Calculated properties

OFR2 predicts that SrZn2GaSi (I4mm) (remark: doubtful: it includes the strain energy of another functional's geometry) has a ΔEf of -0.4 eV per atom.
r²SCAN gives F₄SbTl (C2) (remark: without LO-TO splitting) a highest phonon wavenumber at q = 0 (without LO–TO splitting) of 514 cm⁻¹.